{"compound": "La₄Sn₂O", "space_group": "I4/mmm, No. 139", "system": "(100) surface, 7.2 Å thick", "method": "DFT (r2SCAN)", "density of states N(E) averaged over approximately EF ± 0.2 eV [states/eV per atom]": 1.168}
{"compound": "NiAuAgIn₂", "space_group": "P3m1, No. 156", "system": "(11-20) surface, 4.4 Å thick", "method": "DFT (r2SCAN)", "remark": "doubtful", "density of states N(E) averaged over approximately EF ± 0.2 eV [states/eV per atom]": 0.511}